DFT results

formula & space group & case & method & remark & result & observed \\
\hline
SbSeS & P3m1 & - & r²SCAN & - & V/N 26 Å³ per atom & - \\
BiSbF₆ & Pmn2₁ & - & HSE06 with spin-orbit coupling & - & fraction of the CBM spin texture along a single axis (HSE06) 100 %; conduction-band-edge spin splitting calculated with HSE06 207 meV; Eg (HSE06+SOC) 4.64 eV; spin splitting at the top of the valence band with the HSE06 hybrid functional 0.000 meV; HSE06 conduction-band-edge Rashba constant 0.78 eV Å; VBM k-linear spin-splitting strength (HSE06+SOC) 0.02 eV Å & - \\
KSmHf2O6 & Pmn21 & - & r²SCAN & 4f levels left out & computed energy band gap 4.9 eV & - \\
Hg₂Cs₃F₇ & I4/mmm & - & r2SCAN+rVV10 & - & magnetic moment per atom 0.0 Bohr magnetons per atom & - \\
rock-salt AgCl & - & gap: HSE06, wavelength: 589, thickness: 500 & an independent-particle absorption spectrum (r2SCAN+rVV10, shifted to HSE06's gap) & - & computed blueshift of the optical absorption onset from the electronic band gap 2.21 eV; spread in the absorption edge across light polarizations 0.00 eV; linear absorption coefficient at a wavelength of 589 nm 0.00 per μm; theoretical maximum solar cell efficiency for a film 500 nm thick 0.0 % & - \\
Mg₃LiNa₂Sb₃ & P6̄ & - & PBEsol & - & V/N 26 Å³ per atom & - \\
SrLiN & Pnma & - & HSE06 & - & computed smallest direct band-gap energy Eg,dir 1.67 eV & - \\
NiPt₂Si & I4/mcm & - & r2SCAN, for the best-conducting or the mean polarisation & - & energy of the lowest-lying plasmon mode for the most conducting or the mean polarization 18.84 eV & - \\
In₈RhLa₂ & P4/mmm & - & isotropic Eliashberg theory in PBEsol & - & isotropic Migdal–Eliashberg critical temperature 0.0 K & - \\
HoCu3Cl6 & R3 & - & r²SCAN & 4f moments left out & magnetic moment per atom 0.0 Bohr magnetons per atom & - \\
ZrI₂ & P6₃/mmc & temperature: 300 & Boltzmann equation in PET-MAD, on a structure that the potential relaxed and DFT didn't & - & off-diagonal share of the lattice thermal conductivity at 300 K in an MLIP-based BTE calculation 0.0 %; τ_4ph⁻¹/τ_tot⁻¹ for heat-carrying phonons at T = 300 K (machine-learned potential, Boltzmann equation) 6 %; phonon MFP at 50% of cumulative κL at 300 K from the Boltzmann transport equation with an MLIP 97.7 nm & - \\
cattierite (CoS₂) & - & - & time-dependent r2SCAN & - & main EELS peak energy (TDDFT) 24.1 eV & - \\
GaBiBr₄ & C2/m & - & r2SCAN+D4 & - & formation energy -0.8 eV per atom & - \\
Y5Os4Si14 & P21/c & - & r²SCAN & - & formation energy -0.7 eV per atom & - \\
Sc₃P & Pnma & wavelength: 633, thickness: 10 & r²SCAN & - & CIELAB chroma C*ab 9; solar absorptance αs (flat surface) 50 %; daylight transmittance at a film thickness of 10 nm 38 %; width of the photon-energy interval showing hyperbolic behaviour 0.00 eV; reflectivity difference ΔR between polarisations at λ = 633 nm 13 points & - \\
KGaH2 & Cmcm & - & r²SCAN & - & magnetic moment per atom 0.0 Bohr magnetons per atom & - \\
Pr3Ga5O12 & Ia-3d & - & PBEsol & - & formation energy -2.5 eV per atom & - \\
double perovskite TaAlSr₂O₆ & - & - & r2SCAN+rVV10, averaged at 300 K & - & direction-averaged hole mass 1.78 mₑ & - \\
NbS₂Cl₂ & Cm & - & r2SCAN+rVV10 & - & ρ 3.59 g cm⁻³; decomposition energy (negative if stable) 103 meV/atom; cohesive energy 4.29 eV per atom & NbS2Cl2 (monoclinic, C2/m): density = 3.45 g/cm³ (X-ray density) \\
Zn₄NaAs₃ & R3̄m & - & HSE06 & - & computed energy band gap 0.8 eV & - \\
LaAs₂ & Cc & - & r2SCAN+rVV10 & - & formation energy -1.3 eV per atom & - \\
TaTi₆Ho₉O₂₈ & P1 & - & r²SCAN & - & static dielectric constant 44 & - \\
BiBaNa & P6̄2m & - & r2SCAN+rVV10, an upper bound & - & E_nonpolar − E_polar 0.0 meV/atom; polarisation reversal barrier 0.0 meV/atom & - \\
HfS₂ & R3̄m & temperature: 300 & Boltzmann equation in r2SCAN+D4 & - & Tr(κL)/3 at 300 K from DFT (r2SCAN) and the Boltzmann transport equation 12.43 W/mK & - \\
NaAlSi2S6 & Cc & - & r²SCAN & - & V/N 24 Å³ per atom & - \\
BaC₈ & P6/mmm & - & r²SCAN & - & formation energy -0.1 eV per atom & - \\
Be₂BaP₂ & I4/mmm & temperature: 600 & a constant relaxation time in r2SCAN with spin-orbit coupling & - & undoped Seebeck coefficient at 600 K -45 μV/K & - \\
Tl₂SeO₃ & C2 & - & r2SCAN+rVV10 & - & formation energy -0.9 eV per atom & - \\
Sr₄H₄I₃Cl & Pmm2 & - & r2SCAN+rVV10 & - & formation energy -1.5 eV per atom & - \\
YTl₂LiCl₆ & Fm3̄m & - & r2SCAN+rVV10 & - & V/N 26 Å³ per atom & - \\
B1 LiCl & - & - & r²SCAN & - & ε∞ 2.85 & electronic permittivity = 2.75 (NaCl structure, 290 K) \\
HgZr₃ & Pm3̄n & wavelength: 633, thickness: 10 & PBEsol, from the optical spectrum & - & ħω_p (Drude) 3.70 eV & - \\